Computed values

an O vacancy with added H near the interface of amorphous Hf0.5Zr0.5O2 on amorphous SiO2, 1.2 Å into the amorphous Hf0.5Zr0.5O2 from interface 1 by DFT (r2SCAN) (remark: one site in one model; a metastable level in HSE06; the passivant doesn't stay bonded at the defect; includes a wider rearrangement of the stack; the same calculation in HSE06 missed its lab check) -> transition level above valence band of amorphous Hf0.5Zr0.5O2 (+3/+2) 3.91 eV